Computed values

Compound, Symmetry, Case, Theory, Remark, Result
B-Ta₂O₅, -, Na substitutional on Ta, DD-RSH-CAM, this charge state isn't settled, "d_min(Na–O), q = +4 2.15 Å; displacement of Na from the lattice site in charge state +4 0.82 Å; d_min(Na–O), q = +2 2.05 Å; displacement of Na from the lattice site in charge state +2 0.37 Å; d_min(Na–O), q = 0 2.14 Å; displacement of Na from the lattice site in charge state 0 0.14 Å"
Ni₂Si, Pnma, "freestanding 0.7-nm-thick (001)-oriented thin film, 12 atomic layers, Ni termination top and bottom, bulk-truncated d12(Ni–Si) = 0.64 Å, 300 K, I ∥ [010], site-projected within atomic spheres", r2SCAN, -, "layer-resolved ballistic conductance fraction (layer 1 from the top, Ni plane) 12.6 %; layer-resolved ballistic conductance fraction (layer 2 from the top, Si plane) 1.9 %; layer-resolved ballistic conductance fraction (layer 3 from the top, Ni plane) 12.3 %; layer-resolved ballistic conductance fraction (layer 4 from the top, Ni plane) 10.5 %; layer-resolved ballistic conductance fraction (layer 5 from the top, Si plane) 1.9 %; layer-resolved ballistic conductance fraction (layer 6 from the top, Ni plane) 10.8 %"
gas-phase reaction Si(iBu)4 → Si(iBu)3 + iBu, -, -, a collision-limit estimate on r2SCAN-D4//PBE0-D3(BJ), not checked against measurements, log₁₀ of the upper-bound high-pressure-limit rate coefficient in s⁻¹ at 200 °C -14.4; log₁₀ of the upper-bound high-pressure-limit rate coefficient in s⁻¹ at 300 °C -8.0; log₁₀ of the upper-bound high-pressure-limit rate coefficient in s⁻¹ at 400 °C -3.6
a 4-layer stack of WS2 in AbA BcB CaC AbA stacking, -, "sites lettered from the bottom, anions in capitals, doped by two symmetric gates, carriers at 300 K, atoms held fixed", r2SCAN+rVV10, not checked against measurements, n_1/n_tot (layers numbered from the bottom) at electron doping n_tot = 0.3×10¹³ cm⁻² 0.44; n_2/n_tot (layers numbered from the bottom) at electron doping n_tot = 0.3×10¹³ cm⁻² 0.32; n_3/n_tot (layers numbered from the bottom) at electron doping n_tot = 0.3×10¹³ cm⁻² 0.18; n_4/n_tot (layers numbered from the bottom) at electron doping n_tot = 0.3×10¹³ cm⁻² 0.05; n_1/n_tot (layers numbered from the bottom) at electron doping n_tot = 1×10¹³ cm⁻² 0.40; n_2/n_tot (layers numbered from the bottom) at electron doping n_tot = 1×10¹³ cm⁻² 0.29
amorphous HfO₂ with 6.7×10¹⁴ OH/cm², -, "(cyclopentadienyl)tris(dimethylamido)hafnium adsorbed on a full inhibitor layer of hexanethiol (bound by HexSH + OH* → C6H13S* + H2O; 4.2 per nm²), slab cell with a surface area of 1.19 nm²", r2SCAN+rVV10, one patch of a glass that a learned potential made, "shortest Hf–H distance between the molecule and an inhibitor (Hf in the molecule, H in the inhibitor) 3.26 Å; h(Hf) of the precursor above the uppermost heavy atom of the unperturbed layer 1.8 Å; Bader charge of the adsorbate 0.02 e"
amorphous InGaZnO4 (cooled at 270 K/ps), -, "Ga atom (neighbours O at 1.83, 1.84, 1.85 and 1.87 Å; nearest metal Zn at 3.01 Å; 2.47 Å from the defect) at interstitial H (charge +1; as a hydroxyl; nearest metals Ga at 2.5 Å, In at 2.7 Å, Zn at 3.0 Å, In at 3.2 Å and Ga at 3.6 Å)", LAK on r2SCAN geometries, such values missed their lab check; a learned potential made the glass, C_Q(⁷¹Ga) -12.0 MHz; η (EFG) 0.44
Cu, Fm-3m, substitutional Ni on the Cu site at the (111) extrinsic stacking fault, r2SCAN, -, "Bader charge of Ni at the site nearest the fault plane -0.08 e; dNN(Ni), site closest to fault plane 2.517 Å; Bader charge on Ni in the bulk-like region far from the fault -0.08 e; dNN(Ni) far from the fault 2.516 Å; relaxation volume far from the fault -1.3 Å3"
surface-bound Al(N(CH₃)₂)2(Me-amd) on NiAl(110) terminated by both aluminum and nickel atoms, -, "Me-amd: N,N'-dimethylacetamidinate", rev-vdW-DF2, -, "shortest Al-Ni distance (adsorbate Al, surface Ni) 2.34 Å; minimum Al(ads)-Al(surf) bond distance 2.76 Å; shortest N-Al distance (adsorbate N, surface Al) 2.03 Å; max. Al-N bond length (adsorbate) 1.97 Å; max. C-N bond length (adsorbate) 1.48 Å; internal C-C bond length of the adsorbate 1.51 Å"
"Ru/o-Hf₀.₅Zr₀.₅O₂/Ru stack in short circuit ((111)-oriented Pca2_1 film, (0001)-oriented metal)", -, "6 cation planes thick, ordered alloy, hcp Ru strained to fit the film, abrupt single-domain model, polarization counted from cubic fluorite, with La in place of all the outermost cations and 1/2 O removed for each outermost cation at its top interface, at the top electrode", PBEsol on r2SCAN+rVV10 geometries, the same calculation in r2SCAN+rVV10 missed its lab check; includes any change in the interface's bonding, change in electron Schottky barrier height on polarization reversal (P away from minus toward the electrode) 0.24 eV
"SrTiO₃ (perovskite, 8 f.u. cell, 2 Ba in place of Sr)", -, "one SQS supercell, lattice and ions fully relaxed", r2SCAN+rVV10, not checked against measurements, energy with respect to 0.75 SrTiO₃ + 0.25 BaTiO₃ in their perovskite phases 12.9 meV per formula unit
clean Ru(0001), -, "reaction Ru(tmm)(CO)3 → C7H5O3Ru* + H* (by C-H scission; Ru(tmm)(CO)3 = tricarbonyl(trimethylenemethane)ruthenium) at a full inhibitor layer of butanal (bound by butanal → C4H7O* + ½ H2; 3.8 per nm²), less one molecule per cell,, slab cell with a surface area of 1.57 nm²", optB88-vdW//r2SCAN+rVV10, "not checked against measurements; an unconfirmed saddle; the inhibitors move aside, over an unknown barrier", "ΔE‡ relative to the separated reactants -0.04 eV; energy barrier with respect to the adsorbed state 0.59 eV; increase in TS energy caused by the inhibitor, relative to the uninhibited surface, each at its best site 2.68 eV"
rhombohedral perovskite LaAlO₃, -, "Sn substitutional on Al, charge +1, atom: O with 1 Al at 1.87 Å, 1 Sn at 2.00 Å and 4 La at 2.51 to 3.02 Å, 2.0 Å from the defect", HSE06 ΔSCF on r2SCAN geometries, such values missed their lab check, O 1s core-level shift relative to the perfect crystal 0.58 eV